Crystal & System & Method & Remark & Result \\
\hline
exchange reaction SiBr4(g) + SiH2Cl2(g) → SiHBr3(g) + SiHBrCl2(g) & - & CCSD(T)//ωB97X-D3(BJ) & not checked against measurements; its basis overbinds saddles with such heavy atoms, so the barrier is probably too low & singlet TS enthalpy relative to isolated reactants (T = 298 K) 184.3 kJ/mol \\
GeS2 in the amorphous state & one H2O molecule, lowest-energy site in one cell, centered 2.44 Å from the nearest atom of the pristine glass, shortest contact O–Ge 1.91 Å & PBE0-D3(BJ) on r2SCAN+rVV10 geometries & not checked against measurements; a learned potential made the glass; bonds of the glass change & gas insertion energy E_ins (w.r.t. the free gas, negative for binding) -0.61 eV \\
monolayer WS2 & one impact of a neutral 15 eV Ar atom, incidence: normal, aim offset: 0.1 Å from center of widest top-layer gap, impact parameters: 1.73 Å (S, top) and 1.87 Å (S, top), slab: 0 K, depth origin: highest host atom (negative = above) & r2SCAN molecular dynamics & one trajectory, not a mean & kinetic energy of the projectile at t = 72.1 fs 3.01 eV; kinetic energy of the projectile at t = 86 fs 6.78 eV; kinetic energy of the projectile at t = 96.9 fs 8.05 eV; kinetic energy of the projectile at t = 107.2 fs 8.24 eV \\
rs-Al0.75Sc0.25N with 4.17 cation% Mg and 4.17 cation% Zr & relaxed lattice parameters and positions (zero stress), one Al32Sc12Zr2Mg2N48 SQS, no configurational averaging & r2SCAN+rVV10 & - & ECN of Zr 5.9; mean bond length of zirconium atoms 2.152 angstrom; ECN of N 5.8; mean bond length of nitrogen atoms 2.094 angstrom \\